Simulation summary

Calculations on interstitial H next to interstitial H in α-SnO [P4/nmm] (charge 0, C4v symmetry, local vibrational mode: the highest of 3, mainly a stretch of H-H) with r2SCAN (remark: the neighbours' giving way would lower it by roughly 1%) yield a single-mode anharmonic fundamental ν01 of 3773 cm⁻¹, a first overtone ν02 (anharmonic) of 7244 cm⁻¹, a ν_anh(0→1) with D replacing both H of 2731 cm⁻¹, a ν(H)/ν(D) (anharmonic) of 1.381 and an anharmonic frequency shift relative to the harmonic value of -7.2 %.